First-principles data

Task: estimate the PW91 result for Hg2Cd2STe3 (Pm, monoclinic) ((100) in-plane biaxial strain of +2.4%).
Answer: volume per atom 34 A^3/atom

Q: What does Tersoff (force field) give for 8H-SiC (+1.6% [1-100] uniaxial strain)?
A: The energy relative to the unstrained structure is 3.968 meV atom⁻¹ and the uniaxial normal stress (compression negative) is 7.849 GPa.

Task: estimate the EAM (force field) result for Ni2PtCo (R3m, rhombohedral).
Answer: volume per atom 12 A^3/atom

Task: estimate the PBE+D3(BJ) result for PtSn2S5Se (P3m1, trigonal) (+0.5% [0001] uniaxial strain).
Answer: average Poisson strain -0.055 %

Q: What does GGA-PBEsol give for ilmenite-type TiMnO3 ((0001) in-plane biaxial strain of -4.5%)?
A: The lattice parameter a is 4.850 Å, the length of lattice vector c is 14.69 Å, the crystal density is 5.023 g cm⁻³, the average nearest-neighbor distance ⟨d_NN⟩ is 1.894 Å, the minimum distance from Ti to its nearest neighbors is 1.864 Å and the distance from Ti to its farthest first-shell neighbor is 2.060 Å.
In experiments on unstrained TiMnO3 (ilmenite, R-3), the density is 4.603 g/cm³ (X-ray). In experiments on unstrained TiMnO3 (pyrophanite, ilmenite type, R-3), a = 5.155, c = 14.18 Å (298 K, X-ray diffraction).

Task: estimate the r²SCAN result for GaAgSeTe (P4/mmm, tetragonal).
Answer: E_form -0.2 eV/atom

Task: estimate the GGA-PBE result for hexagonal Ni3N ((0001) in-plane biaxial strain of +1%).
Answer: electronic density of states near the Fermi level (within about 0.2 eV) 0.598 states/eV per atom, energy relative to the unstrained structure 1.507 meV atom⁻¹ and ⟨σ_∥⟩ (tension positive) 2.501 GPa

Q: What does PBE+U give for MnCdK2F6 (P4/mmm, tetragonal)?
A: The largest single-site spin moment (m_max) is 4.660 μB.